At the PBEsol on r2SCAN geometries level, slip by 1/6[11-2] on the (111) plane in trinickel silicide (Pm-3m) (interplanar spacing 2.00 Å at the slip plane) (remark: not checked against measurements) shows a generalized stacking fault energy (GSFE) at the end of the slip path, relaxed only normal to the fault plane of 693 mJ/m². At the LDA on r2SCAN geometries level, slip by 1/2[1-11] on the (110) plane in AlIr (Pm-3m) (2% biaxial compressive strain in the plane) (remark: not checked against measurements) shows a generalized stacking fault energy (GSFE) at the end of the slip path, relaxed only normal to the fault plane of 1223 mJ/m². At the LDA on r2SCAN geometries level, slip by 1/2[11-1] on the (112) plane in ruthenium monosilicide (Pm-3m) (remark: not checked against measurements) shows a generalized stacking fault energy (GSFE) at the end of the slip path, relaxed only normal to the fault plane of 1908 mJ/m².